Computed values

At the r²SCAN level, RuAlC (space group P21/m) shows a mean Al-site bond distance (CN = 2) of 2.338 angstrom.